reaction IrCp(CO)* → Ir(CO)* + (Cp)* on Ir(100) | rev-vdW-DF2 | transition-state Ir–C bond length for the bond being broken: 2.90 Å | modulus of the imaginary harmonic frequency of the transition structure on a rigid slab: 114 cm^-1 | q$_{ads}$(TS), net Bader charge: -0.17 e | ZPE correction to E$_{a}$,fwd: -0.04 eV